Calculated properties

crystal	case	method	remark	impurity segregation energy at its preferred segregation site, relative to its preferred site in bulk copper (negative if bound) [eV]
fcc Cu Σ7(321)[-111] symmetric tilt GB with C solute	solute concentration per unit boundary area: 1.05 nm⁻²	PBEsol	the same calculation in r2SCAN missed its lab check	-0.74